DFT results

| formula | space group | system | functional | result |
|---|---|---|---|---|
| tetragonal Nb2Pt9Au | No. 123 | Ti replacing Nb (Ti_Nb), 1 in 8 | r2SCAN | near-Fermi-level density of states (DOS, window half-width ≈ 0.4 eV) 0.496 states/eV per atom |
| HfTiC2 | R3m | Mn substituting for Ti (site 1 of 4), 25% Mn | r2SCAN | near-Fermi-level density of states (DOS, window half-width ≈ 0.4 eV) 0.144 states/eV per atom; spin polarization ratio near the Fermi energy 0.98 %; total spin moment per cell 2.753 μB; largest local spin magnetic moment μ_spin 2.781 μB |
| tetragonal La2ZnIn | No. 123 | neutral In monovacancy (V_In), 32-atom cell | vdW-DF | near-Fermi-level density of states (DOS, window half-width ≈ 0.4 eV) 0.946 states/eV per atom |
| trigonal Sc6PtTe2 | No. 157 | neutral Te monovacancy (V_Te), 27-atom cell | HSE12s | near-Fermi-level density of states (DOS, window half-width ≈ 0.4 eV) 0.827 states/eV per atom |
| PtPd4Cu3 | Pmma | - | HSE06 | near-Fermi-level density of states (DOS, window half-width ≈ 0.4 eV) 0.455 states/eV per atom |
| cubic Co7Pt | No. 225 | - | PBEsol | near-Fermi-level density of states (DOS, window half-width ≈ 0.4 eV) 1.161 states/eV per atom; spin polarization ratio near the Fermi energy -60.50 %; Voigt–Reuss–Hill shear modulus 112.4 GPa; E_VRH 290.3 GPa; single-crystal elastic constant C11 320.3 GPa; single-crystal elastic constant C12 188.2 GPa |
| trigonal Ta2WCo9 | No. 164 | - | PBEsol+SOC | near-Fermi-level density of states (DOS, window half-width ≈ 0.4 eV) 0.962 states/eV per atom |
| orthorhombic Ag2Au6Sn | No. 44 | - | HSE12s | near-Fermi-level density of states (DOS, window half-width ≈ 0.4 eV) 0.239 states/eV per atom; mixing energy relative to Au8Sn and Ag8Sn in the I4/mmm structure -30.95 meV/atom |
| orthorhombic La2Pt3HfGe4 | No. 21 | Sb replacing Ge (Sb_Ge) (site 1 of 3), 1 in 12 | PBEsol | near-Fermi-level density of states (DOS, window half-width ≈ 0.4 eV) 0.382 states/eV per atom |
| orthorhombic Hf3CoGe2 | No. 62 | - | r2SCAN | near-Fermi-level density of states (DOS, window half-width ≈ 0.4 eV) 0.571 states/eV per atom |
| tetragonal La2Ni3Zn5 | No. 115 | neutral Ni monovacancy (V_Ni) (4-fold site), 30-atom cell | PBEsol | near-Fermi-level density of states (DOS, window half-width ≈ 0.4 eV) 0.584 states/eV per atom |
| monoclinic CoPtNiAl | No. 8 | Fe replacing Al (Fe_Al), 1 in 9 | r2SCAN+rVV10 | near-Fermi-level density of states (DOS, window half-width ≈ 0.4 eV) 0.781 states/eV per atom; spin polarization ratio near the Fermi energy -47.16 %; total spin moment per cell 24.8 μB; largest local spin magnetic moment μ_spin 2.874 μB |